Calculated properties

Sb_3 on Si(111):CH3, one CH3 per outermost Si atom, without surface reaction
functional: r2SCAN+rVV10
remark: this method missed its lab check; may include a change of the surface itself
energy of the heaped or upright form less the flat-lying form: 0.09 eV